Simulation summary

α-quartz silicon(IV) oxide(101̄0) surface in P3₂21, no. 154 (slab thickness = 11.4 Å) was studied in GGA-PBEsol, where its mean distance to the nearest neighbour equals 1.588 Å, its distance between the film's outermost nuclei equals 10.34 Å and its shortest distance between two atoms equals 1.538 Å. Within PW91, SnO2 in P3121 (remark: doubtful: it includes the strain energy of another functional's geometry) is found to have a formation energy of -1.28 eV/atom. Experiment gives SnO2 (P42/mnm) a formation enthalpy of -138.7 kcal/mol (298 K, CO/CO2 equilibrium). O₄SiSn(100) surface in P4̄2₁m, no. 113 (slab thickness = 8.9 Å) was studied in GGA-PBEsol, where its surface energy equals 1.07 J/m2. Fe substituting for Pt in Cs2PtI6 in Fm-3m (1 in 4) was studied in r²SCAN (remark: doubtful: the moment doesn't fit the electron count, so bands are partly filled on this k-mesh), where its net spin moment of the cell equals 5.498 μB and its largest spin moment on one atom equals 3.825 μB. The neutral v_Mo defect (next to 3 S and 3 Se) in Mo₂S₃Se in Pmn2₁, no. 31 (24-atom supercell, elemental reference states) was studied in LDA (remark: doubtful: it includes the strain energy of another functional's geometry), where its formation energy equals 5.98 eV. 3R-copper aluminum dioxide (+0.8% biaxial strain in the (0001) plane) was studied in GGA-PBEsol, where its lattice constant a equals 2.874 Å and its lattice constant c equals 16.88 Å. As measured, unstrained CuAlO2 (CsCl2I type, R-3m) has a = 2.87, c = 16.98 Å. Al₂AsP(112̄0) surface in P3m1, no. 156 (slab thickness = 11.9 Å) was studied in HSE06@PBE, where its electron affinity equals 3.59 eV. Within PW91, aluminium antimonide(100) surface in I4̄m2, no. 119 (slab thickness = 10.9 Å) is found to have a density of states within about 0.2 eV of the Fermi level of 0.429 states/eV per atom.